Calculated properties

Crystal & Space group & Case & Method & Remark & Result \\
\hline
gaseous SiH3O & - & name: siloxy radical & G0W0@ωB97X-D3(BJ)//ωB97X-D3(BJ) & not checked against measurements & binding energy of occupied level 7 (counted from the highest, with levels of like energy grouped) 14.4 eV; binding energy of occupied level 8 (counted from the highest, with levels of like energy grouped) 14.6 eV; binding energy of occupied level 9 (counted from the highest, with levels of like energy grouped) 15.6 eV; binding energy of occupied level 10 (counted from the highest, with levels of like energy grouped) 18.5 eV; binding energy of occupied level 11 (counted from the highest, with levels of like energy grouped) 29.4 eV; binding energy of occupied level 12 (counted from the highest, with levels of like energy grouped) 31.3 eV \\
polar Pca2_1 Hf$_{0.5}$Zr$_{0.5}$O$_{2}$(001) slab between the O faces of two RuO$_{2}$(100) electrodes shorted together & - & 8 cation planes thick, ordered alloy, rutile RuO2 strained to fit the film, abrupt single-domain model, polarization counted from cubic fluorite, with 1/2 N added for each outermost cation at its top interface, at the top electrode & LDA on r2SCAN+rVV10 geometries & the same calculation in r2SCAN+rVV10 missed its lab check; sensitive to spin; includes any change in the interface's bonding & change in the electron barrier on polarization switching (pointing away from the electrode minus toward it) 0.03 eV \\
amorphous In-Ga-Zn oxide (In:Ga:Zn = 2:1:3) & - & O atom (of a hydroxyl; neighbours Zn at 1.93 Å (which has 4 O), Zn at 2.08 Å (5 O), Zn at 2.14 Å (5 O); H at 0.976 Å; 0.98 Å from the defect) at interstitial H (charge -1; as a hydroxyl; nearest metals Zn at 2.3 Å, Zn at 2.4 Å, Zn at 2.5 Å, Zn at 2.6 Å and In at 2.8 Å) & HSE06 ΔSCF on r2SCAN geometries & a learned potential made the glass; metals trap two of the electrons, and in HSE06 such forms are almost never as stable as charge +1; includes a lasting rearrangement of the glass; without the cell's charged background, about 0.2 eV higher per unit of positive charge & core-level O 1s binding-energy shift (relative to its element's mean in the defect-free film) 1.16 eV \\
initially clean NiSi(010) (Pnma setting, b the shortest axis) after adsorption of 28.3 F/nm² & - & surface unit cell of 1.13 nm² & r2SCAN+rVV10 & a rebuilt layer, which a real surface needn't reach; the starting surface has a lower form & mean Bader charge before the modification (surface Si bonded to 3 F of the added atoms) 0.29 e; mean Bader charge after the modification (surface Si bonded to 3 F of the added atoms) 2.57 e; mean length of the intact back bonds to Ni before the modification (surface Si bonded to 3 F of the added atoms) 2.392 Å; mean length of the intact back bonds to Ni after the modification (surface Si bonded to 3 F of the added atoms) 2.617 Å \\
Si(110)/SiO$_{2}$/HfO$_{2}$ stack & - & Hf atom (bonded to 6 O at 1.95 to 2.33 Å; 3.3 Å from the defect's centre; 3.3 Å into the amorphous HfO2 from the SiO2/HfO2 interface nearest the channel's lower face) at an O vacancy (charge 0; 4.8 Å into the amorphous HfO2 from the SiO2/HfO2 interface nearest the channel's upper face) in a stack & PBEsol ΔSCF on HSE06 geometries & atoms' shifts narrowly missed their lab check; one small model of the interface; a final state kept from drawing electrons into an empty level; the frozen core made Hf's shifts 21% too large in test molecules & core-level Hf 4f binding-energy shift (relative to the mean line inside the amorphous HfO2 without the defect) -0.04 eV; initial-state part of the Hf 4f shift (relative to the mean line inside the amorphous HfO2 without the defect) 0.10 eV; final-state (screening) part of the Hf 4f shift (relative to the mean line inside the amorphous HfO2 without the defect) -0.14 eV \\
saturated AlN(10$\bar{1}$0) with one Al–NH$_{2}$ bond per topmost Al and one N–H bond per topmost N & - & band of the bend of NH bonded to Al and Hf (mixed with the antisymmetric Al-N stretch of NH bonded to three Al; the lower in wavenumber of 2 such; one mode per cell) at the reacting site after the step N-H* + Hf(NEtMe)4 → N-Hf(NEtMe)3* + HNEtMe, 0.9 nm² supercell & rev-vdW-DF2 & not checked against measurements; the product may have lower forms & infrared intensity (per cell, field normal to the surface) 3.1 km/mol \\
zinc-blende GaAs & F-43m & O on As's site next to O on As's site, charge +2, C2v symmetry, local vibrational mode: the 2nd highest of 6, shared by the defect's O and O & r²SCAN & - & harmonic wavenumber 404 cm-1; harmonic wavenumber (64-site cell, one k-point) 403 cm-1; harmonic wavenumber (¹⁸O in place of ¹⁶O at both of the defect's O) 383 cm-1 \\
gaseous Ni(OH)(dmap) & - & name: (1-dimethylamino-2-propoxo)(hydroxo)nickel & binary-encounter-Bethe (BEB) theory on Hartree-Fock orbitals with an ωB97M-V threshold & not checked against measurements; its ionization threshold is unsure & total electron-impact ionization cross section at 10 eV 0.0801 Å²; total electron-impact ionization cross section at 12 eV 0.371 Å²; total electron-impact ionization cross section at 15 eV 1.67 Å²; total electron-impact ionization cross section at 20 eV 5.30 Å²; total electron-impact ionization cross section at 30 eV 11.4 Å²; total electron-impact ionization cross section at 50 eV 17.4 Å² \\
a single Ta adatom on Mo(110) under 3% of biaxial compression & - & - & r2SCAN+rVV10 & - & distance to the nearest Mo atom (at its lowest site) 2.49 Å; height above the clean surface's outermost atom (at its lowest site) 1.94 Å; Bader charge (at its lowest site) 0.29 e; magnitude of its Hirshfeld spin moment (at its lowest site) 0.00 μB \\
oxidation of the Ge–Si bond in the SiGe cluster model Ge(OH)$_{2}$F-SiH$_{3}$ by HO$_{2}$⁻ in water & - & with 3 extra water molecules treated explicitly, 1 mol L⁻¹ etchant, oxidation via a multistep mechanism & ωB97M-V/SMD//B3LYP-D4 & this method missed its lab check & Gibbs energy of the second transition state relative to the separated reactants (Si-O forms and Ge-O breaks, 25 °C) 11.9 kJ/mol; Gibbs energy of the second intermediate relative to the separated reactants (with the bond whole, 25 °C) -12.0 kJ/mol; Gibbs energy of the third transition state relative to the separated reactants (Ge-O forms, Ge-Si breaks, O-O breaks and H transfer, 25 °C) -1.5 kJ/mol \\
GaAlAs2 (P-4m2) with Cd on 3.12% of the Ga sites (3.4×10²⁰ cm⁻³) & - & ordered alloy, periodic array of neutral dopants, at the undoped r2SCAN lattice, no spin-orbit coupling & TASK on r2SCAN geometries & the same calculation in HSE06 missed its lab check & optical effective mass (undoped host with as many holes in rigid bands) 0.464 m_e; unscreened plasma energy (undoped host with as many holes in rigid bands) 1.01 eV \\
amorphous Ga-Zn-O with Ga:Zn = 1:2 & - & O atom (bonded to 4 Zn; 2.97 Å from the defect) at interstitial H (charge -1; as H on metal; nearest metals Zn at 1.6 Å, Zn at 1.7 Å, Ga at 2.7 Å, Zn at 3.0 Å and Ga at 3.5 Å) & r²SCAN & such values missed their lab check; a learned potential made the glass; usually not the lowest form at this charge; includes a lasting rearrangement of the glass & quadrupole coupling C_Q of ¹⁷O -1.85 MHz; field-gradient asymmetry η 0.65 \\
the reaction Ru(acac)2(CO)2* → Ru(acac)(CO)2* + acac* on Ru(10-15) precovered with 5.9 NH per nm² & - & 1.69 nm² cell, acac: acetylacetonate & harmonic transition-state theory on RPBE//rev-vdW-DF2 & the layer rearranges into a higher form than its reference, and a lower one may exist; the search may have missed a lower arrangement of the layer; DFT didn't follow the whole path; may be too fast, as any rise to the separated fragments isn't counted; the reactant is unbound in this method, so this means little & log10 of the forward rate constant in s⁻¹ (200 °C) 4.0; log10 of the forward rate constant in s⁻¹ (300 °C) 6.0; log10 of the forward rate constant in s⁻¹ (400 °C) 7.4 \\
m-HfO$_{2}$ & - & Ag-on-Hf substitution (Ag$_{\mathrm{Hf}}$), charge 0, spin 1/2, about C1 symmetry, nucleus: Hf with 7 O at 2.07 to 2.16 Å, 2.07 Å from the atom with the most spin & HSE06 & - & net spin on the atom (in its Voronoi cell) -0.017 electrons; net s spin on the atom (in its PAW sphere) -0.001 electrons; net p spin on the atom (in its PAW sphere) -0.001 electrons; net d spin on the atom (in its PAW sphere) -0.017 electrons \\
WF$_{6}$ adsorbate on chlorinated α-Al$_{2}$O$_{3}$(0001) with σ(terminal Cl) = 5.1 nm⁻² and σ(bridging OH) = 5.1 nm⁻² & - & coverage 0.73 per nm², reacted: WF6Cl (with Cl from the surface, on Al) & RPBE-D3//r2SCAN+rVV10 & not checked against measurements; other products may be lower & reactive adsorption energy from the gas (negative if exothermic) 0.08 eV \\
amorphous Ga-Zn oxide (Ga:Zn = 5:1) & - & O atom (neighbours Ga at 1.88 Å (which has 4 O), Ga at 1.94 Å (3 O), Ga at 1.94 Å (5 O), Zn at 2.47 Å (5 O); 2.66 Å from the defect) at interstitial H (charge -1; as H on metal; nearest metals Ga at 1.5 Å, Zn at 2.1 Å, Ga at 2.5 Å, Ga at 2.8 Å and Ga at 2.9 Å) & HSE06 ΔSCF on r2SCAN geometries & not checked against measurements; a learned potential made the glass; usually not the lowest form at this charge; without the cell's charged background, about 0.2 eV higher per unit of positive charge & core-level O 1s binding-energy shift (relative to its element's mean in the defect-free film) 0.22 eV \\
CHCCH(O)CHCCH adsorbed on Rh(100) & - & - & r2SCAN+rVV10//rev-vdW-DF2 & the same calculation in rev-vdW-DF2 missed its lab check & formation energy (against CH4(g), H2O(g) and H2(g)) 6.27 eV \\
Si3N4 on the polar faces of GaN & - & N atom (bonded to 3 Ga at 1.86 to 1.91 Å; 2.9 Å from the defect's centre; 1.0 Å into the GaN from the interface at the N face (000-1) of GaN) at an N vacancy (charge -1; 3.3 Å into the GaN from the interface at the N face (000-1) of GaN) in a stack & HSE06 ΔSCF & atoms' shifts narrowly missed their lab check; one small model of the interface & core-level N 1s binding-energy shift (relative to the mean line inside the GaN without the defect) -1.40 eV \\
rhombohedral LaAlO3 & R-3c & Re on Al's site & HSE06 & - & highest stable charge 4 e; lowest stable charge -2 e \\
diffusion of the pair of substitutional Cl and a vacancy on Si sites along the (114)[1-10] symmetric tilt grain boundary in C11b MoSi2 & - & - & PBEsol & not checked against measurements & migration barrier (along [1-10]) 2.42 eV; migration barrier (along [22-1]) 3.91 eV; migration barrier in the easiest direction minus the bulk's 1.01 eV; migration barrier in the easiest direction minus the bulk's, plus the segregation energy -2.18 eV \\
gas-phase dissociative electron attachment e⁻ + PMe2(SiMe3) → PMe(SiMe3)⁻ + CH3 & - & - & ωB97M-V//ωB97X-D3(BJ) & not checked against measurements & thermochemical threshold energy at 0 K 1.73 eV \\
(0001)-oriented α-quartz (SiO$_{2}$) with 9.7 × 10¹⁴ geminal surface hydroxyls per cm² & - & etch step (*O)SiF3 + FNO(g) → *ONO + SiF4(g) (FNO breaking the last Si-O back bond; once the site has reacted with 1 HF), 1.44 nm² supercell & transition-state theory on rev-vdW-DF2//r2SCAN+rVV10 & r2SCAN+rVV10 missed its lab check on barriers; a lower path may exist; this method's largest rise lies between other states & log10 of the rate constant of crossing the barrier in s⁻¹ (from an intermediate, 25 °C) -1.3 \\
cubic Sc$_{2}$O$_{3}$ & Ia$\bar{3}$, no. 206 & N-on-O substitution (N$_{\mathrm{O}}$), overall spin moment 1 μB when the defect charge is +4, 2 μB when it is +3, metastable arrangement when it is +4 & DD-r2SCAN & may be a broken-symmetry spin state; one charge is never the lowest (negative U); an unsure charge correction; such values missed their lab check & emission width at 0 K (electron capture at charge +4) 0.67 eV \\
amorphous In-Zn-O with In:Zn = 2:1 & - & O atom (bonded to 2 In and 2 Zn; 2.52 Å from the defect) at an O vacancy holding one H (charge -1; as H on metal; the missing O was bonded to 3 In and 1 Zn; nearest metals In at 1.9 Å, In at 2.1 Å, In at 2.6 Å, Zn at 2.7 Å and In at 2.9 Å) & r²SCAN & not checked against measurements; a learned potential made the glass; it may ionize in a larger cell; metals trap two of the electrons, and in HSE06 such forms are almost never as stable as charge +1; without the cell's charged background, about 0.2 eV higher per unit of positive charge; with the core hole its sign may differ & initial-state O 1s binding-energy shift (relative to its element's mean in the defect-free film) -0.23 eV; initial-state O 1s binding-energy shift (relative to the same atom without the defect) -0.74 eV \\
zinc-blende SiGe & F-43m & interstitial Co, an ordered alloy, charge 0, spin 3/2, about Td symmetry, nucleus: Co with 4 Si at 2.44 to 2.45 Å and 6 Ge at 2.80 to 2.81 Å, part of the defect and with the most spin & PBEsol on HSE06 geometries & not checked against measurements; not a gapped ground state in this method & quadrupole coupling eQVzz/h of ⁵⁹Co 0.00 MHz \\
elementary reaction AlCpCl2* → AlCpCl* + Cl* at the Al/Ru-terminated (110) face of RuAl & - & - & rev-vdW-DF2 & - & Al-Cl distance in the transition state (breaking bond) 2.61 Å; magnitude of the transition state's imaginary frequency (rigid slab) 89 cm-1; net Bader charge on the adsorbate in the transition state -0.41 e; zero-point correction to the forward barrier -0.02 eV \\
zinc-blende GaP & F-43m & S on P's site next to a vacancy of Ga, in its lowest form at each charge & HSE06 & not checked against measurements & transition level above the valence band top at a hydrostatic volume change of -1.5% (-1/-2) 0.839 eV; transition level above the valence band top at a hydrostatic volume change of +1.5% (-1/-2) 0.873 eV; transition level above the valence band top at +2% biaxial strain in the (001) plane in the most favourable orientation (-1/-2) 0.783 eV; transition level above the valence band top at -1% strain under uniaxial stress along [110] in the most favourable orientation (-1/-2) 0.825 eV; transition level above the valence band top at +1% strain under uniaxial stress along [110] in the most favourable orientation (-1/-2) 0.843 eV \\
Hf(NEtMe)4 adsorbed on bare bixbyite In2O3(111) & - & coverage 0.56 per nm², intact & RPBE-D3//r2SCAN+rVV10 & not checked against measurements & adsorption energy (negative if bound) -2.27 eV \\
the reaction Ti(N(CH3)2)3(Cp)* + H* → Ti(N(CH3)2)3* + CpH* on Si-terminated TiSi(210) (axes b < c < a) & - & - & optB88-vdW//rev-vdW-DF2 & the same calculation in rev-vdW-DF2 missed its lab check; the path may rise further; a lower path, on which other bonds change too, may exist; an H atom lies under the surface at this top, so a lower path may exist; only an estimate, as no saddle converged & activation barrier from the separately adsorbed reactants 0.91 eV \\
Si$_{3}$N$_{4}$-on-silicon system with (111) substrate orientation & - & N atom (bonded to 1 H at 1.01 Å and 2 Si at 1.76 to 1.77 Å; 2.4 Å from the defect's centre; 1.2 Å into the amorphous Si3N4 from the interface) at an N vacancy (charge -1; 2.2 Å into the amorphous Si3N4 from the interface) in a stack & HSE06 ΔSCF & atoms' shifts narrowly missed their lab check; one small model of the interface & core-level N 1s binding-energy shift (relative to the same atom without the defect) -0.34 eV \\
H-occupied O vacancy in amorphous In-Y oxide with In:Y = 5:1 & - & - & DD-PBE0 & a learned potential made the glass; not checked against measurements; in r2SCAN it would probably ionise first at some sites & standard deviation over sites of the lowest single-hop barrier (charge +1, from H on metal to a hydroxyl) 0.39 eV; standard deviation over sites of the lowest single-hop barrier (charge +1, H moves among the metals) 0.74 eV \\
amorphous Ga-Zn-O with Ga:Zn = 2:1 & - & 12 O atoms (those within 4 Å of the defect) at an O vacancy (charge 0; the missing O was bonded to 2 Ga and 1 Zn; nearest metals Ga at 1.5 Å, Ga at 1.5 Å, Zn at 2.3 Å, Ga at 2.9 Å and Ga at 3.3 Å) & r²SCAN & not checked against measurements; a learned potential made the glass & mean initial-state O 1s binding-energy shift (relative to the same atoms without the defect) 0.02 eV \\